Calculated properties

* laitakarite (Bi4Se3), carbon-on-selenium substitution (3-fold site), 1 out of 12: r2SCAN+D4 net spin magnetisation per cell 0.000 μ_B, highest spin magnetic moment among all atomic sites 0.000 μ_B